DFT results

Within HISS, the (001) face of AgGaOS (space group P21/c) (5.8 Å slab) is found to have an electron affinity of 3.61 eV.
A two-dimensional crystal of Ta2W2MoS10 (space group Cm) (1L) was studied in HSE06+D3(BJ), where its electron affinity equals 5.59 eV.
Within HSE06+D3, a two-dimensional crystal of Hf3PtSe8 (space group C2/m) (1L) is found to have an electron affinity of 4.54 eV.
Within r2SCAN+D3(BJ), a two-dimensional crystal of ordered MoS1.5Se0.5 (space group Pmc21) (4L) (remark: doubtful) is found to have an electron affinity of 5.60 eV.
Within PBEsol, the (100) face of Sr2Ca2SbBiO (space group I4mm) (4.8 Å slab) is found to have an electron affinity of 2.46 eV.
Within PBEsol, the (110) face of Fr2Pd3Te4 (space group Fmmm) (6.0 Å slab) is found to have an electron affinity of 3.23 eV.
The (100) surface of CuInS2 (space group Pnma) (12.8 Å film) was studied in HSE06, where its electron affinity equals 4.65 eV. When CuInS2 (chalcopyrite, I-42d) is measured, the electron affinity is 4.04 eV.
Within optB88-vdW, the (111) surface of C (space group Fd-3m) (6.2 Å film, hydrogen-capped) is found to have an electron affinity of 1.34 eV.
Within TM, a (001) surface slab of Tl2ZrBr6 (~12 Å thick, indexed on the ordered crystal's axes, outermost Br replaced by I) is found to have an electron affinity of 3.92 eV.
The (001) face of yttrium indium oxide (space group Pnma) (8.2 Å slab) was studied in r2SCAN, where its electron affinity equals 3.61 eV.
Within PBEsol, the (11-20) face of RaCd2As2 (space group P-3m1) (9.1 Å slab) is found to have an electron affinity of 3.43 eV.
The (010) face of MgSiPAs (space group Cc) (16.5 Å slab) was studied in LDA, where its electron affinity equals 4.47 eV.
Within HISS, a sulfur-for-selenium substitution (site 1 of 2) in a sheet of antimony triselenide (1-in-18 replacement) (remark: doubtful: the result may have an error that comes from the set-up or the analysis) is found to have an electron affinity of 3.68 eV.
Within r2SCAN, the (11-20) face of WTiSi2C4 (space group P3m1) (6.3 Å slab) is found to have an electron affinity of 4.13 eV.
The (001) face of orthorhombic inverse perovskite Sr3SiO (7.0 Å slab) was studied in HSE06, where its electron affinity equals 1.60 eV.
A (001) film of Pb3S2Br2 (about 8 Å thick (on the ordered crystal's own axes)) was studied in r2SCAN, where its electron affinity equals 3.52 eV.
Within HSEsol, the (311) face of fluorite calcium fluoride (4.9 Å slab) is found to have an electron affinity of 1.03 eV.
The (010) face of caesium metavanadate (space group Pbcm) (6.1 Å slab) was studied in HSEsol, where its electron affinity equals 2.40 eV.
The (11-20) face of MgAuP (space group P3m1) (4.1 Å slab) was studied in r2SCAN, where its electron affinity equals 4.07 eV.
The (100) face of Ga4Al2AsSb5 (space group C2) (12.8 Å slab) was studied in r2SCAN+D3(BJ)-ATM, where its electron affinity equals 4.17 eV.
Within HSEsol, a (0001) surface slab of gadolinia (approx. thickness 12 Å, Se instead of the outermost O) is found to have an electron affinity of 5.33 eV.
The (11-20) face of YbZn2As2 (space group P-3m1) (8.3 Å slab) was studied in r2SCAN+SOC, where its electron affinity equals 3.18 eV.
Within PBEsol+D3(BJ), the (100) face of Pb2AuI7 (space group P-1) (12.9 Å slab) is found to have an electron affinity of 4.81 eV.
Within r2SCAN+D3(BJ)-ATM, the (001) surface of Ga2Al3N5 (space group C2/m) (9.2 Å film) is found to have an electron affinity of 2.83 eV.